Simulation summary

Crystal & System & Method & Remark & Ionization energy [eV] \\
\hline
GeS & sheet, -1.2% biaxial strain in its plane & PBE & - & 5.01 \\
AuI & 2D slab & revPBE+D3(BJ) & doubtful: it relaxed to a cell whose proportions differ from the given one's by over 8% & 4.62 \\
ordered GeS$_{0.5}$Se$_{0.5}$ & 2D slab, strained -1.2% along both in-plane axes & LDA & doubtful & 4.75 \\
HfZrSe2Te2 & sheet, +6% uniaxial strain along a shortest lattice vector & PBE & - & 5.05 \\
BiAsSe$_{2}$Te & 2D slab & PBE & - & 5.62 \\
ZnCl$_{2}$ & 2D slab & HSE06 & - & 8.74 \\
LaTe$_{2}$I$_{2}$ & 2D slab, in the unit cell of HfTe$_{2}$I$_{2}$ & r2SCAN & - & 5.65 \\
ordered W$_{0.25}$Mo$_{0.75}$S$_{2}$ & 2D slab, uniaxial strain of +3% parallel to the shortest primitive vector & PBEsol & - & 5.91 \\
NbOBrI & 2D slab & PBEsol & - & 5.34 \\
SiV$_{2}$MoO$_{10}$ & 2D slab & PBEsol & - & 8.32 \\
GeTe & 2D slab & HSE06 & - & 4.13 \\
ordered In$_{0.5}$Ga$_{0.5}$S & 2D slab & HSE03 & doubtful & 6.98 \\